r²SCAN gives HfTa4N3 (space group No. 166) an E_form of -1.14 eV/atom.